{"formula": "anatase-type tin dioxide", "xc": "revPBE0", "remark": "doubtful: it includes the strain energy of another functional's geometry", "E − E(Pbcn) [meV per atom]": 36.54}
{"formula": "rutile-type zirconia", "sg": "P42/mnm, no. 136", "xc": "r²SCAN", "E − E(Pbcn) [meV per atom]": 21.11}
{"formula": "CO2 (carbon dioxide)", "sg": "Cmce, no. 64", "xc": "RPA@r2SCAN", "E − E(Pbcn) [meV per atom]": -7.72}